According to r²SCAN, GaCuLa(10-10) (space group P-62m, #189) (12.2 Å thick film) has an average nearest-neighbor distance of 2.765 angstrom, a separation of the film's two opposite outermost atomic planes of 11.16 angstrom and a shortest interatomic distance of 2.616 angstrom.

According to r²SCAN, the (101) surface of L10 VIr (space group P4/mmm) (8.7 Å film) has an average nearest-neighbor distance of 2.508 angstrom, a separation of the film's two opposite outermost atomic planes of 6.743 angstrom and a shortest interatomic distance of 2.397 angstrom.

According to r²SCAN, WNbHf₂C₄(010) (space group C2/m, #12) (7.9 Å thick film) has an average nearest-neighbor distance of 2.127 angstrom, a separation of the film's two opposite outermost atomic planes of 6.405 angstrom and a shortest interatomic distance of 2.012 angstrom.

At the r²SCAN level, SnPdMgLi(110) (space group F-43m, #216) (9.1 Å thick film) shows an average nearest-neighbor distance of 2.716 angstrom, a separation of the film's two opposite outermost atomic planes of 8.885 angstrom and a shortest interatomic distance of 2.592 angstrom.

At the HSE level, β-strontium cyanamide(10-10) (space group R-3m, #166) (6.8 Å thick film) shows an average nearest-neighbor distance of 1.526 angstrom, a separation of the film's two opposite outermost atomic planes of 7.396 angstrom and a shortest interatomic distance of 1.206 angstrom.

According to r²SCAN, the (110) surface of Ta4VMo (space group P4/mmm) (9.0 Å film) has an average nearest-neighbor distance of 2.650 angstrom, a separation of the film's two opposite outermost atomic planes of 6.738 angstrom and a shortest interatomic distance of 2.599 angstrom.

At the r²SCAN level, AuCuRb₂Cl₂Br₄(100) (space group I4/mmm, #139) (7.4 Å thick film) shows an average nearest-neighbor distance of 2.594 angstrom, a separation of the film's two opposite outermost atomic planes of 7.154 angstrom and a shortest interatomic distance of 2.125 angstrom.

According to r²SCAN, AuBa₃(110) (space group Cmcm, #63) (12.6 Å thick film) has an average nearest-neighbor distance of 3.274 angstrom, a separation of the film's two opposite outermost atomic planes of 11.48 angstrom and a shortest interatomic distance of 3.133 angstrom.

According to r²SCAN, the (11-20) surface of CrRh3 (space group P-6m2) (6.6 Å film) (remark: doubtful) has an average nearest-neighbor distance of 2.538 angstrom, a separation of the film's two opposite outermost atomic planes of 6.038 angstrom and a shortest interatomic distance of 2.473 angstrom.

According to r²SCAN, the (100) surface of NbMoO4 (space group I-4m2) (6.0 Å film) has an average nearest-neighbor distance of 1.930 angstrom, a separation of the film's two opposite outermost atomic planes of 4.807 angstrom and a shortest interatomic distance of 1.838 angstrom.

According to r²SCAN, VTiAs(100) (space group P4/nmm, #129) (7.1 Å thick film) has an average nearest-neighbor distance of 2.518 angstrom, a separation of the film's two opposite outermost atomic planes of 5.660 angstrom and a shortest interatomic distance of 2.433 angstrom.

At the GGA-PBEsol level, IrFe₅(100) (space group Cmmm, #65) (6.1 Å thick film) shows an average nearest-neighbor distance of 2.435 angstrom, a separation of the film's two opposite outermost atomic planes of 4.014 angstrom and a shortest interatomic distance of 2.409 angstrom.